Calculated properties

Crystal; Symmetry; Case; Functional; Remark; Result
surface-bound CH3CC on (001)-oriented, Mo/N-terminated beta-phase Mo2N; -; -; rev-vdW-DF2; this method missed its lab check; formation energy (against CH4(g) and H2(g)) 2.42 eV
silicon (Si); -; Pt–F defect pair (Pt_{Si}–F_{i}), charge 0, spin 1/2, about Cs symmetry, nucleus: Si with 4 Si at 2.33 to 2.36 Å, 3.86 Å from the atom with the most spin, mean of 2 alike; DD-PBE0 on HSE06 geometries; sensitive to the k-mesh; net spin on the atom (in its Voronoi cell) 0.023 electrons
α-quartz SiO2; P3221; interstitial Cu, in its lowest form at each charge; r2SCAN; "a doubtful state; not checked against measurements"; "lowest principal value of the elastic dipole (positive if it expands the crystal) (charge -1, Fermi level at the valence band top) -0.1 eV; middle principal value of the elastic dipole (positive if it expands the crystal) (charge -1, Fermi level at the valence band top) 11.8 eV; highest principal value of the elastic dipole (positive if it expands the crystal) (charge -1, Fermi level at the valence band top) 12.5 eV"
interstitial H2 in low-density a-InGaZnO4 (4.75 g/cm³); -; n-type limit with EF at the CBM, vs. H2 gas; HSE06; "a learned potential made the glass; not checked against measurements"; standard deviation over sites beside voids of the formation energy (charge 0, where H2 stays whole) 0.03 eV